{"formula": "TaMoN2", "sg": "P-3m1", "case": "neutral C in an interstitial position, calculated in a cell of 36 atoms", "xc": "GGA-PBE", "DOS within ~0.4 eV of EF [states/eV per atom]": 0.364}
{"formula": "CaLa", "sg": "P4/mmm", "xc": "GGA-PBE", "DOS within ~0.4 eV of EF [states/eV per atom]": 1.822, "unscreened plasma energy averaged over polarisation directions [eV]": 3.534, "basal-plane Drude plasma energy ħω_p [eV]": 3.696, "free-carrier plasma energy in the c direction [eV]": 3.184, "ρ × λ (directional average) [10⁻¹⁶ Ω m²]": 14.14, "in-plane ρλ product [10⁻¹⁶ Ω m²]": 12.65}